Within LDA (VWN), FeNiB [Ima2] (+2.4% isotropic strain within the (001) plane) is found to have a magnetization M of 0.66 μB per atom. InVTe₄ [P6̄m2] was studied in r2SCAN, where its magnetization M equals 0.30 μB per atom. SrB₆ [Pm3̄m] was studied in PBEsol, where its mass density equals 3.485 g cm⁻³, its avg. NN distance rNN equals 1.889 Å, its cell parameter a equals 4.173 Å and its average Sr-site bond length (24 nearest neighbors) equals 3.069 Å. Experimentally, SrB6 (Pm-3m) has a density of 3.39 g/cm³ (288 K) and a = 4.195 Å (CaB6 type). Within HSE06, pyrite-type SnO2 [Pa-3] is found to have a calculated band-gap energy of 2.41 eV. Experiment gives SnO2 (tetragonal) a band gap of 3.6 eV (bulk value).